When the reaction H(g) + H* → H2(g) (abstraction by a radical) at a surface Si atom at a step's edge on H-saturated 4H-SiC(000-1) with single-bilayer steps (in-plane supercell area 2.62 nm²) is calculated with ωB97M-V//r2SCAN+rVV10 (remark: r2SCAN+rVV10 missed its lab check on barriers; no saddle was found), the E_a,overall incl. desorption (largest energy increase from any state to a later one) is 0.07 eV.